Simulation summary

We ran HSE06 on r2SCAN geometries on a Ga atom (bonded to 4 O; 3.51 Å from the defect) at an O vacancy with one H 4.2 Å away (charge -1; as H on metal; the missing O was bonded to 2 In, 1 Ga and 1 Zn; the metals nearest to the vacant site are In at 1.6 Å, In at 2.0 Å, Zn at 2.2 Å, Ga at 3.3 Å and Ga at 3.4 Å) in amorphous InGaZnO4 (remark: such values missed their lab check; a learned potential made the glass; metals trap two of the electrons, and in HSE06 such forms are almost never as stable as charge +1) and found that its ⁷¹Ga quadrupole coupling constant (C_Q) is -11.5 MHz.
We ran RPBE//rev-vdW-DF2 on Al(CH3)_ads + H_ads → Al_ads + CH4_ads on aluminum-terminated Ni2Al3(10-11) (remark: this method puts whole depositions too far uphill) and found that its energy change of the surface reaction, each species adsorbed on its own is 0.19 eV.
When one impact of a neutral 25 eV H atom on amorphous SiO2 with 1.4 free OH per nm² (incident along the normal, on a line that passes 0.34 Å from O 0.6 Å below the top and 1.46 Å from Si 1.2 Å below the top, slab at 0 K, depths below the host's highest atom, negative above it) is calculated with r2SCAN molecular dynamics (remark: one trajectory, not a mean; a learned potential made the glass), the shortest projectile–atom distance in the 0.1 fs snapshot is 2.82 Å, the shortest projectile–atom distance in the 1 fs snapshot is 2.20 Å, the shortest projectile–atom distance in the 2 fs snapshot is 1.58 Å, the shortest projectile–atom distance in the 2.9 fs snapshot is 0.98 Å, the shortest projectile–atom distance in the 3.8 fs snapshot is 0.57 Å and the shortest projectile–atom distance in the 4.1 fs snapshot is 0.62 Å.
When an O atom (of a hydroxyl; neighbours In at 2.21 Å (which has 6 O), In at 2.22 Å (5 O), In at 2.55 Å (4 O); H at 0.969 Å; 0.97 Å from the defect) at interstitial H (charge -1; as a hydroxyl; nearest metals In at 2.6 Å, Ga at 2.6 Å, In at 2.6 Å, In at 2.6 Å and Ga at 2.9 Å) in amorphous multicomponent oxide with In, Ga and Zn cations in a mole ratio of 3:2:1 is calculated with LAK ΔSCF on r2SCAN geometries (remark: a learned potential made the glass; it may ionize in a larger cell; metals trap two of the electrons, and in HSE06 such forms are almost never as stable as charge +1; without the cell's charged background, about 0.2 eV higher per unit of positive charge), the EB(O 1s) − ⟨EB(O 1s, defect-free film)⟩ is 1.01 eV.